Computed values

formula	case	theory	remark	result
Si–N bond cleavage by H₃PO₄ together with H₃O⁺ in the silicon nitride cluster model Si(NH₂)(OH)₂-NHSiH₃ in aqueous solution	3 further explicit waters, etchant at 1 mol/L, its parts already together, associative path	ωB97M-V/SMD//B3LYP-D4	this method missed its lab check; probably overstates the barrier, as another protonated group would leave first; ωB97M-V's Si-N barriers are far below those from measured etch rates	overall free-energy barrier ΔG‡ (25 °C, largest climb from the reactants or any earlier minimum) 17.8 kJ mol⁻¹; log₁₀(k_TST/s⁻¹) per bond (25 °C, [preassociated etchant] = 1 M) 9.7
the aqueous cleavage of the Hf-O bond of Hf(OH)3-OTi(OH)3 (a cluster model of doped or mixed HfO2) by H3PO4	3 further explicit waters, etchant at 1 mol/L, an alternative to the lowest path found, a path on which the metal first binds the new group	ωB97M-V/C-PCM//B3LYP-D4	this method missed its lab check; the metal has fewer neighbors than in many solids, so may react far more easily than its film; the metal may hold too few waters; ωB97M-V's barriers on metals are below measured ones; forms with a further bridge, which can be much lower, were left out	overall free-energy barrier ΔG‡ (25 °C, largest climb from the reactants or any earlier minimum) 85.1 kJ mol⁻¹
Si–O bond cleavage in SiF₃-OSiH₃ (a cluster model of SiO₂) by NH₃ in aqueous solution	3 further explicit waters, etchant at 1 mol/L, associative path	r2SCAN-D4/SMD//B3LYP-D4	this method missed its lab check; another of the molecules may react from a side branch more easily	overall free-energy barrier ΔG‡ (25 °C, largest climb from the reactants or any earlier minimum) 36.5 kJ mol⁻¹; log10 of the Eyring rate constant per bond (s⁻¹) at 25 °C and 1 M etchant 6.4
aqueous cleavage of the Si-H bond of Si(OH)-H on an edge of a ten-atom cage cut from silicon and capped with H, as on a (100) face (a cluster model of silicon) by HF with H3O⁺	3 further explicit waters, etchant at 1 mol/L, its parts already together, associative path	r2SCAN-D4/SMD//B3LYP-D4	this method missed its lab check	overall free-energy barrier ΔG‡ (25 °C, largest climb from the reactants or any earlier minimum) 61.9 kJ mol⁻¹; log₁₀(k_TST/s⁻¹) per bond (25 °C, [preassociated etchant] = 1 M) 1.9